DFT results

Calculations on a K atom occupying a Mo lattice site (K_Mo) in hexagonal MoTe2 with HSE (remark: this charge state isn't settled) yield a nearest-neighbour K–Te distance, charge state -3 of 2.99 Å and an off-centre displacement of the K atom at charge -3 of 0.09 Å. With r2SCAN+rVV10, we obtain for an interstitial K atom (K_i) in Bi3SbTe6 (R-3m) (chemically ordered alloy) a nearest-neighbour K–Te distance, charge state +1 of 3.12 Å.